Calculated properties

With RPBE//r²SCAN+rVV10, we obtain for the reaction Si-H* + TaF5 → Si-TaF4* + HF (ligand exchange on a hydrogen-ended surface) on Si(100)-(2×1), with one H on each dimer atom (1.18 nm² cell) (remark: not checked against measurements) an intrinsic activation energy (adsorbed state to transition state) of 1.67 eV, an E<sub>TS</sub> relative to the separated reactants of 1.95 eV, a reverse activation barrier E<sub>a</sub>,r with respect to the adsorbed products of 0.39 eV and an overall E<sub>a</sub> (max. rise from any state to a later state, incl. desorption) of 1.95 eV.